Simulation summary

Co2AgAu (P-6m2) (+2.25% uniaxial strain along [1-100], other dimensions held) was studied in DFT-PBEsol, where its DOS near E_F (about ±0.2 eV) equals 1.234 states/eV per atom, its spin polarisation of the electronic states near the Fermi level equals -74.83 %, its maximum spin magnetic moment on a single atom equals 1.878 μB, its strain energy per atom equals 5.475 meV atom⁻¹ and its stress along the uniaxial loading direction (positive for tension) equals 5.386 GPa.